DFT results

DFT-PBEsol predicts that orthorhombic Si3GeO8 (Pmmm, no. 47) has a lowest optical phonon at the zone centre (negative if imaginary) of 191.8 cm⁻¹. PET-OMAD-S (machine-learned potential) predicts that hexagonal TiGe (P6_3/mmc, no. 194) has a lowest optical phonon at the zone centre (negative if imaginary) of 161.9 cm⁻¹. DFT-r2SCAN predicts that rhombohedral GaAgNiSr (R3m, no. 160) (using the SrNiCuGa cell parameters) has a mean distance to the nearest neighbour of 2.633 Å and a mean distance from the Ag site to its 6 nearest neighbours of 2.602 Å. MVS gives Sr2FeCuO6 (R-3) (on the lattice of Sr2FeAuO6) a density of states within about 0.2 eV of the Fermi level of 0.464 states/eV per atom, a spin polarisation near the Fermi level of -93.12 % and a largest spin moment on one atom of 2.881 μB. TM predicts that rhombohedral NiAuTe2 (R-3m, no. 166) has a density of states within about 0.2 eV of the Fermi level of 0.625 states/eV per atom and a mean Fermi velocity of 6.606 10⁵ m/s. Measurements on NaSbSe2 (Fm-3m) find a band gap of 1.3 eV (298 K, approximate). DFT-HSE06 gives NaSbSe2 (R-3m) a theoretical band gap of 1.13 eV. DFT-PBEsol gives trigonal Ta2Hf2CN3 (P3m1, no. 156) a lowest optical phonon at the zone centre (negative if imaginary) of 84.14 cm⁻¹, a resistivity from phonons at 300 K (in the basal plane) of 94.60 μΩ cm, a resistivity from phonons at 300 K (along c) of 19.71 μΩ cm, an electron-phonon coupling constant λ of 0.619 and an electrons' mean free path at 300 K of 3.734 nm. r2SCAN+D3(BJ) gives monoclinic CdN2F2 (C2/m, no. 12) (remark: doubtful: the result may have an error that comes from the set-up or the analysis) a highest zone-centre vibration of the computed cell of 2417 cm⁻¹. DFT-r2SCAN predicts that cubic ZnCu2Zr (Fm-3m, no. 225) has a density of states within about 0.2 eV of the Fermi level of 0.324 states/eV per atom and a mean Fermi velocity of 5.898 10⁵ m/s. DFT-PBEsol predicts that monoclinic Sn2CdBeSbAs3 (Cm, no. 8) has a volume of 26.1 Å³ per atom. rSCAN predicts that monoclinic HgCd3STe3 (Pm, no. 6) has a formation energy of -0.48 eV per atom. DFT-HSE06 predicts that monoclinic GaIn3N2As2 (Cm, no. 8) ((010) in-plane biaxial strain of -1%) has a theoretical band gap of 0.00 eV.